Calculated properties

Q: What does PBE+D3(BJ) give for ordered TiSnS2.5Te1.5 [Pm] (biaxially strained by +2.4% in the (001) plane)?
A: The lattice parameter a is 6.646 Å, the b lattice parameter is 3.709 Å, the cell length c is 11.84 Å, the crystallographic density Dx is 4.985 g/cm^3, the mean nearest-neighbour distance is 2.571 Å and the distance from titanium to the closest atom in its first coordination shell is 2.374 Å.